Task: estimate the HSE06 (partly with r2SCAN force constants) + T-matrix and Boltzmann transport result for P replacing Zn in zinc indium gallium oxide ZnInGaO<sub>4</sub> [R3m] (ordered model, charge +3, no free-carrier scattering, 1e20 defects/cm³, averaged over directions) (remark: the same calculation in r2SCAN missed its lab check on dopants that give free carriers; the defect's scattering is probably a little low; the real, disordered material conducts heat much less well).
Answer: κ<sub>lat</sub> at room temperature with the defect modeled as a pure force-constant perturbation 16.7 W/(m·K)

Q: What does PBEsol (partly with r2SCAN force constants) + T-matrix and Boltzmann transport give for Mn replacing C in 3C-SiC [F-43m] (charge +1, 2 unpaired electrons, Mn relaxed off the site, like an interstitial beside a vacancy, no free-carrier scattering, 1e20 defects/cm³) (remark: the same calculation in r2SCAN missed its lab check on dopants that give free carriers; leaves out scattering by the defect's spin or reorientation; may not be converged in the phonon mesh; from a small supercell, whose images affect the defect strongly)?
A: The LTC at room temperature with the defect modelled solely by its mass difference ΔM is 261 W/(m·K).

Q: What does HSE06 (partly with r2SCAN force constants) + T-matrix and Boltzmann transport give for Pd on a lattice site in diamond (C) (charge +2, no free-carrier scattering) (remark: the same calculation in r2SCAN missed its lab check on dopants that give free carriers; from a small supercell, whose images affect the defect strongly)?
A: The κ<sub>L</sub> at room temperature with 1 × 10¹⁷ defects/cm³ is 2580 W/(m·K), the lattice thermal conductivity κ<sub>L</sub> (300 K, 1e18 defects/cm³) is 2410 W/(m·K), the lattice thermal conductivity at room temperature for a defect concentration of 1 × 10¹⁹ cm⁻³ is 1710 W/(m·K) and the lattice contribution to the thermal conductivity at room temperature with 1 × 10²⁰ defects per cm³ is 583 W/(m·K).

Task: estimate the r2SCAN + T-matrix and Boltzmann transport result for Cr replacing B in c-BN (charge +1, 2 unpaired electrons, no free-carrier scattering, 1e20 defects/cm³) (remark: this method missed its lab check on dopants that give free carriers; the defect's scattering is probably a little low; leaves out scattering by the defect's spin or reorientation).
Answer: lattice thermal conductivity (T = 300 K, boundary mean free path Λ<sub>b</sub> = 20 nm) 56.4 W/(m·K), lattice thermal conductivity (T = 300 K, boundary mean free path Λ<sub>b</sub> = 100 nm) 136 W/(m·K) and lattice thermal conductivity (T = 300 K, boundary mean free path Λ<sub>b</sub> = 1000 nm) 232 W/(m·K)

Q: What does r2SCAN + T-matrix and Boltzmann transport give for Ga replacing Mg in magnesium oxide MgO [Fm-3m] (charge +1, no free-carrier scattering, 1e20 defects/cm³) (remark: this method missed its lab check on dopants that give free carriers; the defect's scattering is probably a little low)?
A: The κ<sub>lat</sub> at room temperature with the defect modeled as a pure force-constant perturbation is 50.9 W/(m·K).

Task: estimate the r2SCAN + T-matrix and Boltzmann transport result for Zr replacing Al in α-Al<sub>2</sub>O<sub>3</sub> (charge +1, no free-carrier scattering, averaged over directions) (remark: this method missed its lab check on dopants that give free carriers; the defect's scattering is probably a little low).
Answer: κ<sub>L</sub> at room temperature with 1 × 10¹⁷ defects/cm³ 39.5 W/(m·K), lattice thermal conductivity κ<sub>L</sub> (300 K, 1e18 defects/cm³) 39.3 W/(m·K), lattice thermal conductivity at room temperature for a defect concentration of 1 × 10¹⁹ cm⁻³ 37.3 W/(m·K), lattice contribution to the thermal conductivity at room temperature with 1 × 10²⁰ defects per cm³ 28.8 W/(m·K) and κ<sub>ph</sub> (T = 300 K, n<sub>def</sub> = 1 × 10²¹ cm⁻³) 14.3 W/(m·K)

Q: What does r2SCAN + T-matrix and Boltzmann transport give for Mo replacing Hf in m-HfO<sub>2</sub> (charge +2, no free-carrier scattering, 1e20 defects/cm³, averaged over directions) (remark: this method missed its lab check on dopants that give free carriers; the host's anharmonic force constants fit less well than usual)?
A: The LTC at room temperature with the defect modelled solely by its mass difference ΔM is 12.6 W/(m·K).

Task: estimate the r2SCAN + T-matrix and Boltzmann transport result for a vacancy on In's site in bixbyite In<sub>2</sub>O<sub>3</sub> [Ia-3] (S6-symmetric In site, charge -3, no free-carrier scattering) (remark: this method missed its lab check on dopants that give free carriers; the defect's scattering is probably a little low; rough, as it's largely extrapolated to long waves; a lower structure may have been missed; this charge state may not be the stable one).
Answer: κ<sub>ph</sub> (T = 300 K, n<sub>def</sub> = 1 × 10²¹ cm⁻³) 4.25 W/(m·K)

Q: What does PBEsol (partly with r2SCAN force constants) + T-matrix and Boltzmann transport give for Ta replacing Ga in alpha-Ga<sub>2</sub>O<sub>3</sub> (charge +2, no free-carrier scattering, 1e20 defects/cm³, averaged over directions) (remark: the same calculation in r2SCAN missed its lab check on dopants that give free carriers; the defect's scattering is probably a little low)?
A: The lattice thermal conductivity (T = 300 K, boundary mean free path Λ<sub>b</sub> = 20 nm) is 4.97 W/(m·K), the lattice thermal conductivity (T = 300 K, boundary mean free path Λ<sub>b</sub> = 100 nm) is 7.17 W/(m·K) and the lattice thermal conductivity (T = 300 K, boundary mean free path Λ<sub>b</sub> = 1000 nm) is 10.2 W/(m·K).

Q: What does HSE06 (partly with r2SCAN force constants) + T-matrix and Boltzmann transport give for Zn on Zr's site in monoclinic ZrO2 [P21/c] (charge -2, no free-carrier scattering, 1e20 defects/cm³, averaged over directions) (remark: the same calculation in r2SCAN missed its lab check on dopants that give free carriers; the defect's scattering is probably a little low; the host's anharmonic force constants fit less well than usual)?
A: The κ<sub>lat</sub> at room temperature with the defect modeled as a pure force-constant perturbation is 8.50 W/(m·K).

Q: What does PBEsol (partly with r2SCAN force constants) + T-matrix and Boltzmann transport give for La replacing Ga in α-GaN (neutral, 1e20 defects/cm³, averaged over directions) (remark: the same calculation in r2SCAN missed its lab check; from a small supercell, whose images affect the defect strongly)?
A: The lattice thermal conductivity (T = 300 K, boundary mean free path Λ<sub>b</sub> = 20 nm) is 15.9 W/(m·K), the lattice thermal conductivity (T = 300 K, boundary mean free path Λ<sub>b</sub> = 100 nm) is 33.6 W/(m·K) and the lattice thermal conductivity (T = 300 K, boundary mean free path Λ<sub>b</sub> = 1000 nm) is 55.0 W/(m·K).

Q: What does HSE06 (partly with r2SCAN force constants) + T-matrix and Boltzmann transport give for the N interstitial in diamond cubic Si [Fd-3m] (neutral, 1 unpaired electron, 1e20 defects/cm³) (remark: the same calculation in r2SCAN missed its lab check; leaves out scattering by the defect's spin or reorientation; from a small supercell, whose images affect the defect strongly)?
A: The lattice thermal conductivity (T = 300 K, boundary mean free path Λ<sub>b</sub> = 20 nm) is 13.5 W/(m·K), the lattice thermal conductivity (T = 300 K, boundary mean free path Λ<sub>b</sub> = 100 nm) is 26.5 W/(m·K) and the lattice thermal conductivity (T = 300 K, boundary mean free path Λ<sub>b</sub> = 1000 nm) is 47.4 W/(m·K).